Calculated properties

AlSeCl7 [P1], at 6 GPa by r2SCAN0 → theoretical band gap 4.89 eV
tetragonal Re3Si4 [I4/mmm] by r2SCAN → lowest optical phonon at the zone centre (negative if imaginary) 65.69 cm⁻¹
rhombohedral Sc5N4 [R-3m] by HSE06+D3(BJ) → volume 12.4 Å³ per atom
orthorhombic W2AuPd3 [Pmm2], +2.4% uniaxial strain along [001] by r2SCAN+D3(BJ)+SOC → density of states within about 0.2 eV of the Fermi level 0.509 states/eV per atom, energy relative to the unstrained cell 8.231 meV/atom, uniaxial stress, positive in tension 7.026 GPa
trigonal BaPtBiO6 [P312], -0.5% uniaxial strain along [11-20] by HSE06 (remark: doubtful: the cell isn't fully relaxed) → volume 16.3 Å³ per atom
cubic ScIrCoIn [F-43m] by optB86b-vdW → density of states within about 0.2 eV of the Fermi level 0.416 states/eV per atom, mean Fermi velocity 2.935 10⁵ m/s
orthorhombic Zr3PdAu5Al3 [Imm2] by AM05 → density of states within about 0.4 eV of the Fermi level 0.325 states/eV per atom
Li2MgCdBiSb [Pmm2] by PET-MAD-S 1.6 (machine-learned potential) → formation energy -0.52 eV per atom